Q: What does r²SCAN give for Ga$_6$Ta$_5$V$_5$ in #6?
A: The enthalpy of formation is -0.31 eV atom⁻¹.

Q: What does r²SCAN give for AsBaHMg in #156?
A: The enthalpy of formation is -1.00 eV atom⁻¹.

Q: What does r²SCAN give for Cs$_2$CuF$_6$Hg in #139?
A: The enthalpy of formation is -2.29 eV atom⁻¹.

Q: What does r²SCAN give for As$_3$CaGeRh$_6$ in #187?
A: The enthalpy of formation is -0.73 eV atom⁻¹.

Q: What does r2SCAN+rVV10 give for (NH$_4$)$_3$Zr$_2$(SO$_4$)F$_9$·2H$_2$O in #12?
A: The enthalpy of formation is -1.82 eV atom⁻¹.

Task: estimate the r2SCAN+rVV10 result for Cs$_4$F$_2$Se in #63.
Answer: enthalpy of formation -2.19 eV atom⁻¹

Task: estimate the r2SCAN+rVV10 result for AlCa$_3$Na$_3$Sb$_4$ in #186.
Answer: enthalpy of formation -0.87 eV atom⁻¹

Q: What does r²SCAN give for Ca$_2$O$_5$U in #14?
A: The enthalpy of formation is -3.42 eV atom⁻¹.